Formula & Symmetry & System & Theory & Result \\
\hline
Ga$_7$B$_3$ & P$\bar{3}$m1, No. 164 & - & r2SCAN & computed energy band gap 0.00 eV \\
(01$\bar{1}$2) Cd$_2$PbAs$_2$ surface & P$\bar{3}$m1, No. 164 & - & r²SCAN+rVV10 & specific surface energy 0.61 J m⁻² \\
La2TiAu4O2 & I4/mmm & - & r²SCAN+rVV10 & maximum magnetic moment on an individual atom 0.58 μB; saturation magnetization 0.00 T; modulus of the electron spin polarization P(E$_F$) 0.00 %; energy by which FM order is favored over the best competing order -10 meV per magnetic atom \\
Sc$_6$Ni$_8$Ir$_8$Si$_7$ & Fm$\bar{3}$m, No. 225 & face: (1 1 1) & r2SCAN & surface energy γ of the (111) face with its energetically favored termination 1.69 J m⁻²; Φ_(111) (most stable termination) 4.72 eV \\
V$_2$Fe$_4$BeSi & R$\bar{3}$m, No. 166 & - & r2SCAN & crystal density 7.23 g cm⁻³; decomposition energy ΔE$_d$ (compound minus competing phases) 21 meV/atom; E$_{coh}$ 4.82 eV atom⁻¹ \\
HfTi$_2$C$_3$ & Immm, No. 71 & - & r2SCAN & electrical resistivity of a square nanowire 8 nm wide at 300 K (r2SCAN) 38.8 μΩ cm \\
Mn$_2$WGa & Fm$\bar{3}$m, No. 225 & - & r²SCAN+rVV10 & cell volume per atom 14.0 Å³ per atom \\
Sr$_3$Nb$_2$As$_4$ & P$\bar{4}$m2, No. 115 & - & r2SCAN & cell volume per atom 25.7 Å³ per atom \\
Fe$_4$CoPd$_3$Al$_8$ & I4/mmm, No. 139 & double counting: fixed, bands: pbesol, kelvin: 600 & PBEsol+DMFT at 600 K with a fixed double counting, paramagnetic & paramagnetic DMFT band gap 0.0 eV; m*/m$_{band}$ (DMFT) 2.04; Sommerfeld coefficient γ per formula unit from DMFT 37.9 mJ/(mol K²); largest persistent on-site moment along one axis in the paramagnetic DMFT solution 0.88 μB; largest single-axis instantaneous local moment from dynamical mean-field theory 1.85 μB \\
Mg$_3$Mn$_2$N$_4$ & C2/m, No. 12 & - & r2SCAN & cell volume per atom 10.6 Å³ per atom \\
BiSnTe$_3$ & P$\bar{3}$1m, No. 162 & - & r²SCAN+rVV10 & net magnetic moment μ 0.00 μ_B/atom \\
NaFeAlH6 & F-43m & - & r2SCAN & shear modulus of elasticity 64 GPa; E-modulus 150 GPa \\
(001) CsBI$_4$ surface & Pnma, No. 62 & - & r2SCAN & specific surface energy 0.05 J m⁻² \\
Sr3LaScN4 & P21/c & - & r2SCAN & ΔH$_f$ -1.15 eV atom⁻¹ \\
Y$_2$TaS$_5$ & P2$_1$/m, No. 11 & - & r²SCAN+rVV10 & net magnetic moment μ 0.00 μ_B/atom \\
Cs2Au2CdBi2 & Ibam & - & r2SCAN & crystal density 6.69 g cm⁻³; decomposition energy ΔE$_d$ (compound minus competing phases) 27 meV/atom; E$_{coh}$ 2.35 eV atom⁻¹ \\